| formula | space group | system | method | remark | result |
|---|---|---|---|---|---|
| Ta₂N₂PCl | No. 7 | - | GGA-PBE | - | cell volume per atom 14.5 Å³ per atom |
| VTiO₄ | No. 65 | - | GGA-PBEsol | - | net magnetization 0.17 μB per atom |
| In4Se3S | P-3m1 | P-3m1 order with 17% unlike pairs | LDA | doubtful: it includes the strain energy of another functional's geometry | total energy with respect to the P3m1-ordered phase 0.075 meV per atom |
| CoF₂ | No. 136 | - | MACE-MPA-0 (machine-learned potential) | - | lowest zone-centre optic mode frequency (negative when imaginary) 77.45 cm^-1 |
| SnCd₄SiO₈ | No. 82 | -1.5% [001] uniaxial strain | PET-MAD-S 1.6 (machine-learned potential) | - | cell volume per atom 14.7 Å³ per atom |
| InCuFeCr | No. 99 | at p = 2 GPa | GGA-PBEsol | not the ground state | cell volume per atom 13.8 Å³ per atom |
| Cu₃ZrO₄ | No. 10 | at p = 1.5 GPa | WC | - | net magnetization 0.11 μB per atom |
| Al₂In₂PAs₃ | No. 160 | -2.4% (112̄0) biaxial strain | GGA-PBEsol | - | density of states N(E) averaged over approximately E_F ± 0.2 eV 0.422 states/eV per atom; total energy per atom referenced to zero strain 8.185 meV per atom; average in-plane normal stress (+ tensile, − compressive) -2.861 GPa |